HSE06 on r2SCAN geometries (VASP) gives Si-site Al at the (111) ISF in cubic Si [Fd-3m] (defect charge of -1) (remark: not checked against measurements) a segregation energy at the site closest to the fault plane (negative = bound) of -0.053 eV.

harmonic transition-state theory on r2SCAN+rVV10//rev-vdW-DF2 predicts that the reaction CH$_3$NCH$_2$* + O* → CH$_3$NCH* + OH* on the Cu(111) surface (remark: the same calculation in rev-vdW-DF2 missed its lab check on barriers) has a common logarithm of the rate constant of the back reaction in s⁻¹ per site, at 300 °C and unit coverages of 3.7.

r2SCAN+rVV10 gives initially unpassivated iridium (100) surface with hydrogen adsorbed to an areal density of 27.2 atoms/nm² (1.18 nm² surface cell) (remark: this method missed its lab check on level shifts) a work function of 4.51 eV and a work function shift with respect to the unmodified surface of -1.22 eV.

RPBE gives Al-site S at the [001] symmetric tilt Σ5 (210) boundary in the L1₂ intermetallic Al$_3$Sc (1 solute atom per 1.12 nm²) (remark: not checked against measurements) a free-surface minus interface segregation energy per solute atom (Rice-Wang, negative = embrittling), with the most stable site on either fracture surface of -1.51 eV.